Simulation summary

HfN (hafnium mononitride) [Fm$\bar{3}$m, cubic], Li impurity, element-rich limits at μ$_{i}$ = μ$_{i}$(pure element) or where a vacancy formation energy reaches zero, other compounds neglected / r²SCAN (remark: this method missed its lab check) / equilibrium activation energy of diffusion by Hf vacancies, from its most stable site (Hf-rich) 4.58 eV / equilibrium activation energy of diffusion by Hf vacancies, from its most stable site (N-rich) 3.70 eV
one Li atom on suspended single-layer 1H-TaS$_{2}$ with two vertically aligned S vacancies, one per face / rev-vdW-DF2 (remark: the same calculation in r2SCAN+rVV10 missed its lab check; a lower state that displaces an atom of the sheet isn't counted; a site away from the opening is lower) / binding energy (at its deepest site, against the free atom, positive if bound) 3.04 eV / energy relative to bulk Li (at its deepest site) -1.48 eV / energy relative to an adatom on the pristine sheet (at its deepest site) 0.54 eV
gas-phase dissociation TiCp(OMe)3 → TiCp(OMe)2 + OCH3 / PBE0-D3(BJ)//ωB97X-D3(BJ) (remark: not checked against measurements) / bond dissociation energy at 0 K 3.36 eV
a-InGaO (In:Ga = 3:1), O atom (bonded to 3 In and 1 Ga; to 2 In and 1 Ga without the defect; 3.61 Å from the defect) at interstitial H (charge -1; as H on metal; nearest metals In at 1.7 Å, Ga at 2.3 Å, In at 3.0 Å, Ga at 3.2 Å and Ga at 3.2 Å) / r²SCAN (remark: not checked against measurements; a learned potential made the glass; the structure isn't a minimum in HSE06; usually not the lowest form at this charge; includes a lasting rearrangement of the glass; without the cell's charged background, about 0.2 eV higher per unit of positive charge; with the core hole its sign may differ) / initial-state O 1s binding-energy shift (relative to its element's mean in the defect-free film) -0.04 eV / initial-state O 1s binding-energy shift (relative to the same atom without the defect) 0.21 eV
Al$_{3}$Zr (zirconium trialuminide) [Pm$\bar{3}$m, cubic], vacant Al site (VAl) / RPBE + defect scattering theory (remark: not checked against measurements) / residual resistivity in the dilute limit 4.97 μΩ cm per at.%
splitting of a free ClF$_{3}$ molecule into neutral ClF$_{2}$ and F fragments / CCSD(T)//ωB97X-D3(BJ) (remark: not checked against measurements) / bond dissociation energy at 0 K 1.96 eV
bare Mo(110), tetrakis(dimethylamido)molybdenum adsorbed on a full inhibitor layer of acetic acid (bound by AcOH → C2H3O* + O* + ½ H2; 3.9 per nm²), less one molecule per cell,, 1.54 nm² cell, gas at 10 Pa / transition-state theory on r²SCAN+rVV10 (remark: not checked against measurements; each molecule is taken to wait as the bound ion; the adsorbed precursor is ionized, so this holds only at about one per cell; with estimated vibrations) / log10 of the equilibrium fractional coverage by the intact molecule, ignoring reactions (250 °C) -0.3
polar dissociation of an isolated C$_{2}$HF$_{3}$ molecule to C$_{2}$F$_{3}$⁺ and H⁻ by electron impact, parent molecule: trifluoroethylene / PBE0-D3(BJ)//ωB97X-D3(BJ) (remark: not checked against measurements; a ground state's spin is unsure) / thermochemical threshold energy at 0 K 14.10 eV